Calculated properties

Calculations on CsCoGa4Sb2 (space group P4/mmm) with r²SCAN yield a calculated energy band gap of 0.00 eV.